| Compound | Space group | System | Theory | Remark | Result |
|---|---|---|---|---|---|
| Rh | Fm-3m | free-standing 0.64 nm diameter [100] nanowire, 9 atoms per repeat | RPBE on rescaled r2SCAN geometries | not checked against measurements | formation energy per atom relative to the parent bulk crystal at 0 K 1.279 eV/atom; excess energy normalized by the nominal surface area at 0 K 2.34 J/m² |
| gas-phase reaction In(iPr-amd)3 + H2O → In(OH)(iPr-amd)2 + HiPr-amd | - | iPr-amd: N,N'-diisopropylacetamidinato | ωB97M(2)//PBE0-D3(BJ) | not checked against measurements; the saddle lies below the separated products; the barrier from the reactants' complex may be much higher | one-step activation enthalpy at 298 K relative to the separated reactants 6.7 kJ mol⁻¹ |
| amorphous Al₂O₃ on an amorphous InGaZnO₄ substrate | - | In atom (bonded to 5 O at 2.04 to 2.23 Å; 6.5 Å into the amorphous InGaZnO4 from the interface) in a stack | HSE06 ΔSCF | atoms' shifts narrowly missed their lab check; one small model of the interface | In 3d core-electron binding energy shift (ΔCEBE), with the a-InGaZnO₄ interior average set to zero 0.29 eV |
| InGaZnO4 | P2/m | Sn on Ga's site next to interstitial H, with its cations ordered, net spin 1 μB at charge +1 and 0 μB at charge 0, in a metastable form at charge +1 | HISS + one-dimensional multiphonon theory with HSE06 coupling | one charge is never the lowest (negative U); the pair isn't bound at some charges; one vibration describes it poorly; other routes probably dominate; such values missed their lab check badly, and real capture can be far faster | direct nonradiative multiphonon hole capture cross section at T = 300 K, initial charge state 0 3.9e-17 cm² |
| 4H-carborundum | - | substitutional chlorine on the carbon site, polytype 4H, site C_h, q = +3, N_def = 1E20 cm^-3, carrier scattering excluded, direction-averaged | HSE06 (partly with r2SCAN force constants) + T-matrix and Boltzmann transport | the same calculation in r2SCAN missed its lab check on dopants that give free carriers; the defect's scattering is probably a little low; from a small supercell, whose images affect the defect strongly | phononic thermal conductivity kph at 200 K 429 W/(m·K); phononic thermal conductivity kph at 400 K 169 W/(m·K); phononic thermal conductivity kph at 600 K 112 W/(m·K) |
| the gas-phase dissociation NiHI → NiH + I | - | - | ωB97M-V//ωB97X-D3(BJ) | not checked against measurements | dissociation energy at 0 K 2.11 eV |
| reaction 2 Ru(Me-amd)2(CO)2(g) + 3 SiH2I2(g) → Ru2Si3(s) + 4 CH3NCCH2(g) + 4 HCN(g) + 4 CO(g) + 9 H2(g) + 3 I2(g) | - | Me-amd: N,N'-dimethylacetamidinate | ωB97M-V with measured sublimation enthalpies and rev-vdW-DF2's formation energy of the solid | this method missed its lab check | ΔH_rxn(298 K) 14.57 eV |
| O-atom transfer MoO₂Cl₂(g) + CO(g) → MoOCl₂(g) + CO₂(g) | - | - | r2SCAN-D4//ωB97X-D3(BJ) | the same calculation in ωB97M-V missed its lab check on transition metals' reaction enthalpies | ΔH_rxn at 298 K 55.4 kJ mol⁻¹ |
| monoclinic ZrO2 | P21/c | Cl on O's site, charge +1, on the O site with 3 Zr at 2.05 to 2.16 Å, atom: Zr with 6 O at 2.04 to 2.25 Å and 1 Cl at 2.63 Å, 2.6 Å from the defect | HSE06 ΔSCF on r2SCAN geometries | such values missed their lab check, which had only other elements | ΔEB(Zr 3d) relative to the perfect crystal 0.35 eV |
| gas-phase reaction ZnH(vinyl) → Zn + C2H4 | - | - | ωB97M(2)//PBE0-D3(BJ) | not checked against measurements | enthalpy of activation at 298 K (one step) 329.9 kJ mol⁻¹ |
| first intermediate in the aqueous cleavage of the Si-O bond of SiF3-OSi(OSiH3)3 (a cluster model of SiO2) by water | - | 3 further explicit waters, in pure water, associative path; at this point: adduct | ωB97M-V/SMD//B3LYP-D4 | - | WBI of the Si–O bond to the leaving group 0.68; central Si atomic charge (IAO) 2.03 e; leaving-oxygen IAO charge -1.02 e |
| phosphosilicate glass with one P to eight Si (modelled as Si32P4O74) | - | reaction P=O + HF → P(F)-OH of one molecule with one P=O bond, at one 1.45 Å bond picked as typical, with the attacked P bonded to O at 1.45, O at 1.57, O at 1.57 and O at 1.58 Å, and the double bond's O to 1 P | PBE0-D3(BJ) on r2SCAN+rVV10 geometries | the same calculation in r2SCAN+rVV10 missed its lab check on reaction energies; the glass is a bond-switching model | reaction energy relative to the gas-phase molecule and the pristine glass (negative = exothermic) 0.12 eV |
| gaseous SiH(OH)⁻ | - | doublet, anion of: hydrido(hydroxo)silicon | ωB97X-D3(BJ) | - | ω_1 (harmonic, 6 modes in ascending order) 342 cm-1; ω_2 (harmonic, 6 modes in ascending order) 678 cm-1; ω_3 (harmonic, 6 modes in ascending order) 754 cm-1; ω_4 (harmonic, 6 modes in ascending order) 963 cm-1; ω_5 (harmonic, 6 modes in ascending order) 1898 cm-1; ω_6 (harmonic, 6 modes in ascending order) 3911 cm-1 |
| rhombohedral La₂TeI₂ | R3̄m | cell and coordinates from the r²SCAN meta-GGA | HSE06 + Boltzmann transport with a constant relaxation time | the same calculation in r2SCAN missed its lab check on Hall coefficients for a constant mean free path; without dispersion, so weakly bound layers or chains may lie too far apart; the mean Hall coefficient's sign depends on the scattering that is assumed; so anisotropic that a polycrystal's value can lie far from the mean; numerically unsure, as it hardly conducts in one direction | ordinary Hall coefficient R0 at 295 K in a weak field parallel to a (negative for electron-like carriers) 9.83 ×10⁻¹⁰ m³/C; RH (ordinary, B → 0, B ∥ c, T = 295 K, negative if electron-like) 0.056 ×10⁻¹⁰ m³/C; ordinary Hall coefficient R0 in the weak-field limit at 295 K, averaged over directions (negative for electron-like carriers) 6.57 ×10⁻¹⁰ m³/C |
| graphene-supported Ru_4 cluster | - | putative global minimum, unreacted with the surface | r2SCAN+rVV10 | this method missed its lab check | energy released per atom when isolated adatoms aggregate into the cluster (positive if exothermic) 1.73 eV; energy to remove one atom from the cluster as an isolated adatom 2.96 eV; per-atom energy with the bulk metal as zero 3.53 eV; cluster binding energy per atom with respect to atoms in vacuum (> 0 if bound) 3.14 eV; energy cost of dividing into two surface-bound clusters with 2 and 2 atoms 3.64 eV |
| isolated He⁰–Ru⁰ atom pair | - | lowest-energy spin-unrestricted solution found | scalar-relativistic r2SCAN | - | ⟨S²⟩ at 1.3 Å 2.00; ⟨S²⟩ at 1.4 Å 2.00; ⟨S²⟩ at 1.5 Å 2.00; ⟨S²⟩ at 1.6 Å 2.00; ⟨S²⟩ at 1.8 Å 6.01; ⟨S²⟩ at 2 Å 6.00 |
| C₂H₄* → 2 CH₂* on the Ru/Si-terminated (110) surface of CsCl-type RuSi | - | - | harmonic transition-state theory on optB88-vdW//rev-vdW-DF2 | the same calculation in rev-vdW-DF2 missed its lab check on barriers | log10(k1/s⁻¹), forward step, T = 200 °C -7.8; log10(k1/s⁻¹), forward step, T = 300 °C -4.2; log10(k1/s⁻¹), forward step, T = 400 °C -1.7; log10 of the site-normalized backward rate constant in s⁻¹ at unit coverages, 300 °C 5.9; log10 of the reactive sticking probability at 300 °C -13.1 |
| amorphous SiO₂ with 4.1×10¹⁴ OH/cm² | - | reaction O-H* + HfCp2Cl2 → O-Hf(C5H5)2Cl* + HCl (HfCp2Cl2 = dichlorobis(cyclopentadienyl)hafnium), surface cell area 1.45 nm², p = 10 Pa | transition-state theory on r2SCAN+rVV10 | this method missed its lab check on sticking probabilities; a lower path may exist; one patch of a glass that a learned potential made; the adsorbed and transition states count from slightly different forms of the surface; the slab has a lower form | Arrhenius activation energy of the reaction from the adsorbed state at 250 °C 0.79 eV; log10 of the pre-exponential factor for the reaction from the adsorbed state in s⁻¹ at 250 °C 11.3; decadic logarithm of the rate coefficient in s⁻¹ for reaction out of the adsorbed state at 250 °C 3.7 |
| P21/c monoclinic HfO₂ with cation-site Y (12.5%) and anion-site F (6.25%) | - | fully relaxed, single Hf₂₈Y₄O₆₀F₄ SQS | HSE06 on r2SCAN+rVV10 geometries | not checked against measurements | total energy relative to the ferroelectric orthorhombic phase (Pca21) -63.9 meV per formula unit |
| gaseous Ta(NMe2) | - | name: (dimethylamido)tantalum | PBE0-D3(BJ)//ωB97X-D3(BJ) | not checked against measurements; a ground state's spin is unsure | IE_ad 6.35 eV |
| aqueous ligand exchange reaction [SiF₅(OH)]²⁻ + HF → [SiF₆]²⁻ + H₂O | - | - | ωB97M-V/SMD//B3LYP-D4 with 12 explicit outer waters | not checked against measurements, and ωB97M-V/SMD's mean absolute error on binding constants is 1.8 log units | log Keq at 25 °C 4.7; standard-state reaction Gibbs free energy (25 °C) -26.6 kJ mol⁻¹ |
| pristine (110) facet of Mo | - | ordered monolayer of the phosphonic acid C8H19O3P (R-PO(OH)2 → RPO3* + H2, R = octyl), molecules packed at 3.58 per nm², 1 to a cell | BEEF-vdW on rev-vdW-DF2 geometries | this kind of calculation missed its lab check; such changes were mostly too negative | WF shift vs. uncoated substrate -1.65 eV |
| the (211) twin boundary in β-Sn | - | - | DFT (PBEsol) | the same calculation in r2SCAN missed its lab check; a lower structure may exist; may depend on the cell's size; sensitive to the k-points | grain boundary energy per unit area 0.124 J/m² |
| reaction Ru(cyclo[C(CHCH3)CHCHCHCH])(EtCp)* → Ru(EtCp)* + cyclo[C(CHCH3)CHCHCHCH]* on Ru(0001) | - | - | harmonic transition-state theory on rev-vdW-DF2 | this method missed its lab check on barriers | log10(k1/s⁻¹), forward step, T = 200 °C 12.1; log10(k1/s⁻¹), forward step, T = 300 °C 12.3; log10(k1/s⁻¹), forward step, T = 400 °C 12.5; log10 of the site-normalized backward rate constant in s⁻¹ at unit coverages, 300 °C 4.0 |
| tetragonal (P42/nmc) ZrO2 with La on 12.5% of the cation sites and compensating vacancies on 3.12% of the O sites, with the dopants clustered on neighbouring sites | - | stress-free, Zr28La4O62 cell | DFT (PBEsol) | not checked against measurements; the tetragonal cell is distorted, and is tetragonal only on average | short lattice constant of the pseudocubic cell 5.150 angstrom; intermediate pseudocubic lattice constant 5.160 angstrom; longest pseudocubic lattice parameter 5.223 angstrom |
| tetragonal (P42/nmc) ZrO2 with N on 3.12% of the anion sites and H on 3.12% of the anion sites | - | no external stress, supercell composition Zr₃₂O₆₀N₂H₂ | DFT (PBEsol) | the same calculation in r2SCAN+rVV10 missed its lab check | mean static relative permittivity at constant strain 47.6; minimum principal value of the static relative permittivity tensor at fixed strain 21.2; intermediate principal low-frequency dielectric constant at constant strain, ionic plus electronic 60.0; ε_max^S (static, largest principal value) 61.6 |
| the sublimation 1/4 Cu4(C3F5O2)4(s) → CuC3F5O2(g) (C3F5O2 has SMILES O=C([O-])C(F)(F)C(F)(F)F) | - | molecular crystal, space group P-1, 2 formula units per primitive cell, an ordered model of a disordered crystal | rev-vdW-DF2 | this method missed its lab check on differences between like compounds; the crystal's bond lengths may be wrong, to judge by measurements; this functional's sublimation energies depend on the pseudopotentials | E_sub (no ZPE or thermal corrections) 258.3 kJ mol⁻¹; subl. enthalpy (298 K) 251.1 kJ mol⁻¹ |
| zinc-blende GeSi | F4̄3m | substitutional cadmium on the silicon site | DD-RSH-CAM | a charge may not be stable; a less sure level | donor level (0/+1) above Ev 0.11 eV; donor level (0/+1) below Ec 0.89 eV; acceptor level (-1/0) above Ev 0.47 eV; acceptor level (-1/0) below Ec 0.54 eV |
| CH₄ adsorbed on silicon (100)-(2×1) terminated with one H per dimer atom | - | undissociated, 0.85 molecules/nm² | r2SCAN+rVV10 | - | deformation energy of the surface 0.00 eV; adsorbate deformation energy 0.00 eV; interaction energy of the strained adsorbate and surface in the distortion/interaction analysis -0.12 eV; change in nonlocal dispersion energy on adsorption -0.09 eV; ΔZPE_ads 0.03 eV; highest harmonic vibrational frequency of the adsorbate 3146 cm-1 |
| H_i near the a-HfO₂/a-In₂O₃ interface | - | amorphous In₂O₃ layer, 6.8 Å away from interface 2, bonded to 1 oxygen when the charge is +1 and to 2 indium when it is -1 | DFT (r2SCAN) | one site in one model; not converged with the cell's size; its depth differs with its charge; the same calculation in HSE06 missed its lab check | effective correlation energy U_eff at charge state 0 -4.04 eV |
| N_O in amorphous In-Ga-Zn-O (In:Ga:Zn = 3:1:1) | - | - | DD-PBE0 | a learned potential made the glass; not checked against measurements, and a related check on crystals missed; a single hole may be bound too weakly | site-to-site standard deviation of the +1/0 thermodynamic transition level 0.31 eV; site-to-site standard deviation of the 0/-1 thermodynamic transition level 0.40 eV; standard deviation over sites of the (+1/0) transition level above the valence band maximum 0.28 eV; standard deviation over sites of the (0/-1) transition level above the valence band maximum 0.38 eV |
| amorphous In-Ga-Zn oxide (In:Ga:Zn = 1:1:4) | - | O atom (neighbours Ga at 1.88 Å (which has 5 O), Zn at 1.93 Å (4 O), In at 2.06 Å (5 O)), defect-free, quenched sample 1, 1 eV broadening, energy scale calibrated to ZnO's measured peak | r2SCAN with a full core hole | such values missed their lab check; a learned potential made the glass | oxygen K-edge XAS onset (0.25 Mb cross-section threshold) 531.61 eV; intensity-weighted mean energy of the O K-edge absorption (528–548 eV) 538.85 eV; E_peak (O K-edge XAS, peak 1 of 5) 533.5 eV; energy of the 2nd of 5 maxima in the oxygen K-edge X-ray absorption spectrum 536.0 eV; energy of the 3rd of 5 peaks in the O K-edge XAS spectrum 537.2 eV; location of the 4th of 5 maxima in the O K-edge absorption cross-section 539.0 eV |